| Crystal | Case | Functional | Remark | Si-Cl distance at the transition state (a bond that the reaction forms) [Å] | Si-H distance at the transition state (a bond that the reaction forms) [Å] | Cl-H distance at the transition state (a bond that the reaction breaks) [Å] | Si-Si distance at the transition state (a bond that the reaction breaks) [Å] | Lower bound on the transition state's imaginary frequency [cm-1] |
|---|---|---|---|---|---|---|---|---|
| Si(100)-(2×1), with one Br on each dimer atom | etch step (*Si)2SiBr2 + HCl(g) → (*Si)SiBr2Cl + *SiH (HCl breaking the Si-Si back bond; once the site has reacted with 1 Br2), 1.18 nm² cell | r2SCAN+rVV10 | includes the strain of a crowded layer; one ligand starts as a bridge to another atom | 3.09 | 1.91 | 1.74 | 2.68 | 829 |